Computed values

According to r²SCAN+rVV10, MgBe2N2 (P-3m1, No. 164) has a density of 3.10 g/cm³ and a cohesive energy of 5.10 eV/atom.
At the r2SCAN level, Ni3Cu2Be4Zn2 (I4/mmm, No. 139) (spin polarization neglected) shows a density of 7.11 g/cm³, a cohesive energy of 3.92 eV/atom and a states at Fermi level of 0.35 per eV per atom.
According to r2SCAN, LaRhSi (I41md, No. 109) has a density of 6.86 g/cm³, an energy above competing phases of 62 meV/atom, a cohesive energy of 5.67 eV/atom and a states at Fermi level of 0.59 per eV per atom.
According to r2SCAN, Pt5CdAs (P4/mmm, No. 123) has a density of 16.86 g/cm³, an energy above competing phases of -24 meV/atom, a cohesive energy of 4.92 eV/atom and a states at Fermi level of 0.41 per eV per atom.
According to r²SCAN+rVV10, zincblende MgSe has a density of 3.29 g/cm³, an energy above competing phases of 24 meV/atom and a cohesive energy of 3.71 eV/atom. Experiment gives MgSe (phase not stated) a cohesive energy of 662 kJ/mol (heats of formation). Experiment gives MgSe (rock salt, Fm-3m) a density of 4.2 g/cm³.
According to r2SCAN, K3Cu8S6 (C2/m, No. 12) has a density of 4.36 g/cm³, an energy above competing phases of 16 meV/atom, a cohesive energy of 3.64 eV/atom and a states at Fermi level of 0.34 per eV per atom. Experiment gives K3Cu8S6 (C2/m) a density of 4.24 g/cm³ (monoclinic, X-ray density).
At the r2SCAN level, Y2SbTe (P4/mmm, No. 123) shows a density of 6.00 g/cm³, an energy above competing phases of 7 meV/atom, a cohesive energy of 4.77 eV/atom and a states at Fermi level of 0.36 per eV per atom.
According to r²SCAN+rVV10, PbZnCl6 (C2, No. 5) has a density of 3.96 g/cm³, an energy above competing phases of 47 meV/atom and a cohesive energy of 2.67 eV/atom.
At the r2SCAN level, AcPtSi (P63/mmc) shows a density of 10.40 g/cm³, a cohesive energy of 5.79 eV/atom and a states at Fermi level of 0.761 per eV per atom.
At the r2SCAN level, Zr5Al2Si (Cmcm, No. 63) shows a density of 5.47 g/cm³, an energy above competing phases of 53 meV/atom, a cohesive energy of 5.60 eV/atom and a states at Fermi level of 0.56 per eV per atom.
At the r²SCAN+rVV10 level, LaTaO2F4 (P63/m, No. 176) shows a density of 6.22 g/cm³ and a cohesive energy of 6.59 eV/atom.
According to r2SCAN, SrAl6 (P42/mnm, No. 136) has a density of 2.91 g/cm³, a cohesive energy of 3.44 eV/atom and a states at Fermi level of 0.287 per eV per atom.
According to r²SCAN+rVV10, TlSrLuO4 (Pnma, No. 62) has a density of 8.98 g/cm³, an energy above competing phases of 11 meV/atom and a cohesive energy of 5.52 eV/atom.
At the r2SCAN level, SrPd2As2 (I4/mmm, No. 139) shows a density of 7.52 g/cm³, an energy above competing phases of 1 meV/atom, a cohesive energy of 3.99 eV/atom and a states at Fermi level of 0.37 per eV per atom.
According to r2SCAN, Ca5Sb3Cl (P63/mcm) has a density of 3.94 g/cm³ and a cohesive energy of 3.68 eV/atom.
At the r2SCAN level, ZrAs2O7 (P21, No. 4) shows a density of 3.56 g/cm³, an energy above competing phases of 10 meV/atom and a cohesive energy of 5.17 eV/atom.